At the r²SCAN+U+rVV10 level, CoHfSnO6 in P212121 shows an enthalpy of formation of -2.2 eV atom⁻¹.
At the r2SCAN meta-GGA level, orthorhombic PrCd3O5 in Cmcm shows an enthalpy of formation of -1.7 eV atom⁻¹.
At the r²SCAN+rVV10 level, orthorhombic FeIn2SiSe6 in P2_12_12 shows an enthalpy of formation of -0.5 eV atom⁻¹.
At the r2SCAN meta-GGA level, cubic potassium auride (KAu) in Fm-3m shows an enthalpy of formation of -0.3 eV atom⁻¹.
According to r²SCAN+U, monoclinic CuAuCrO5 in C2/m has an enthalpy of formation of -1.0 eV atom⁻¹.
According to r2SCAN meta-GGA, orthorhombic Zr5FeAu2 in Pnma has an enthalpy of formation of -0.3 eV atom⁻¹.
At the r2SCAN meta-GGA level, monoclinic BeSnAsP in Cc shows an enthalpy of formation of -0.3 eV atom⁻¹.
At the r²SCAN+U level, monoclinic CoMnF6 in P2/c shows an enthalpy of formation of -2.4 eV atom⁻¹.